Simulation summary

monoclinic HfO2, substitutional W impurity at the Hf site; HSE06 (remark: shallow levels aren't counted); highest stable charge state: 2 e
rock-salt CdS, substitutional Ni impurity at the Cd site; r²SCAN with HSE06 band edges; double donor level (+1/+2) above Ev: 0.26 eV; double donor level (+1/+2) below Ec: 0.98 eV; donor level (0/+1) above Ev: 0.65 eV; donor level (0/+1) below Ec: 0.59 eV
Ca5Si2N6 in C2/m, Li on Ca's site, site 4h at 0 0.24 0.5; r²SCAN with HSE06 band edges (remark: further charges may be stable); emission FWHM at room temperature for electron capture in charge state 0: 0.54 eV
Ga2AuCuO4 in P-6m2, (11-20) slab, outermost layer Ga2AuCuO4, subsurface Ga2AuCuO4, from the bulk band edges; HSE06; conduction band minimum below the vacuum level: 3.62 eV
HfSe3 in P2_1/m, (10-1) slab, outermost layer half a plane of Se, subsurface Hf, half a plane of Se and Se, from the bulk band edges; HSE06; conduction band minimum below the vacuum level: 4.52 eV
TaAs in I4_1md, (101) slab, outermost layer half a plane of As, subsurface Ta and, on the other side, outermost layer half a plane of As, subsurface As and Ta; r2SCAN; surface energy averaged over both terminations: 2.21 J m-2; average isotropic surface stress (positive = tensile): 2.1 N/m
chalcopyrite SnCdAs2, substitutional Ho impurity at the Cd site, optimal growth conditions for forming the defect; r²SCAN+rVV10 with HSE06 band edges; formation energy ΔEf with the Fermi level at the center of the bandgap: 1.36 eV
Mg2AsN3 in Cmc21, V on Mg's site; r²SCAN with HSE06 band edges; ZPL position for electron capture by a center of charge +2: 2.77 eV; structural relaxation energy after a defect of charge +2 captures an electron: 0.70 eV; avg. phonon energy (e⁻ capture at q = +2): 78 meV; HR factor S, lower limit (e⁻ capture, charge state +2): 9.0; classical electron capture barrier for charge state +2: 1.53 eV; peak emission energy Eem for electron capture at charge +2 (if radiative): 2.07 eV
cubic In2O3, In monovacancy adjacent to a substitutional F impurity at the O site; HSE06; pair binding energy for EF at the CBM (positive if bound): 1.68 eV; pair binding energy for neutral pair from neutral constituents (positive if bound): 1.57 eV
GaLiK2F6 in Fm-3m, substitutional O impurity at the F site, optimal growth conditions for forming the defect; r²SCAN with HSE06 band edges; formation energy ΔEf with the Fermi level at the center of the bandgap: 1.79 eV
Zr0.5Fe0.5Pt3 in Pm-3m, randomly mixed alloy; r2SCAN; site-averaged size of the atomic-sphere spin moment on iron: 3.66 Bohr magnetons
K2SnN6H12 in R-3, H monovacancy, crystallographic site 18f, atomic coordinates (0.04, 0.76, 0.3); r²SCAN with HSE06 band edges; number of singly occupied orbitals in the +1 charge state: 0.00; number of singly occupied orbitals in the 0 charge state: 1; number of singly occupied orbitals in the -1 charge state: 0.00
CuCdAlTe3 in Cm, self-trapped electron; r²SCAN+rVV10 (remark: no self-trapped carrier was found); polaron self-trapping energy: 0.00 eV
Cu4CdZnSn2S8 in P-42m, Tb on Cd's site; r²SCAN with HSE06 band edges (remark: 4f levels left out); donor level (0/+1) above Ev: 1.12 eV; donor level (0/+1) below Ec: 0.01 eV
Al5Mo in P321, (0001) slab, outermost layer 3 Al, subsurface MoAl2, 3 Al and Al; r2SCAN; workfunction: 4.28 eV
InAg2Gd in Fm-3m, (111) slab, outermost layer Gd, subsurface Ag; r2SCAN; workfunction: 2.60 eV
ordered GeTe0.5S0.5 in P2_1/m, Ge–Te antisite pair, charge: 0; r2SCAN (remark: Another defect let the crystal relax to a form that is 6 meV per atom lower, so the crystal is unstable at 0 K); formation energy of a close antisite pair: 1.46 eV
SiC, In migration by the interstitial mechanism, 4H, charge +1; CCSD(T) embedded in RPA+ (remark: The program warned of gap_may_close; this method missed its lab check); migration energy within the (0 0 1) plane: 3.32 eV
Ba2Ge2Te5 in Pna2_1, substitutional As impurity at the Te site, 4a position with (x, y, z) = (0.06, 0.68, 0.95); r²SCAN+rVV10 with HSE06 band edges; acceptor level (−1/0) above Ev: 0.41 eV; acceptor level (−1/0) below Ec: 0.94 eV
MgCa2Li4Si2N6 in C2/m, substitutional Cu impurity at the Mg site, optimal growth conditions for forming the defect; r²SCAN with HSE06 band edges; formation energy ΔEf with the Fermi level at the center of the bandgap: 1.74 eV
NiAs-type VP in P6_3/mmc, (0001) slab, outermost layer half a plane of P, subsurface V; r2SCAN; workfunction: 5.20 eV
Rh2SrGe2 in I4/mmm, isolated Sb impurity; r2SCAN (remark: it replaces Ge); solution enthalpy at the solid solubility limit: 0.23 eV; solute misfit volume: 7.5 Å³ per solute atom
3R-NbSe2, isolated Cu impurity; r²SCAN+rVV10 (remark: it replaces Nb); solution enthalpy at the solid solubility limit: 1.73 eV; solute misfit volume: -2.6 Å³ per solute atom; magnetic moment m of the solute: -0.3 Bohr magnetons
LiCaSb in Pnma, (100) surface, ending in Ca over Li, from the bulk band edges; HSE06; conduction band minimum below the vacuum level: 0.90 eV